Computed values

Calculations on Al₂B₂P₃N in No. 156 with PET-OMAD-S (machine-learned potential) yield a G_H of 76.77 GPa, an E_Hill of 193.1 GPa, a stiffness matrix element C11 of 216.9 GPa, a stiffness matrix element C12 of 56.38 GPa, a stiffness matrix element C13 of 95.50 GPa and a stiffness matrix element C33 of 298.0 GPa. Calculations on MgMoF₆ in No. 225 with MACE-MPA-0 (machine-learned potential) yield a G_H of 28.90 GPa, an E_Hill of 75.91 GPa, a stiffness matrix element C11 of 155.7 GPa, a stiffness matrix element C12 of 23.74 GPa, a stiffness matrix element C44 of 15.38 GPa and a Hill-averaged Poisson ratio of 0.313.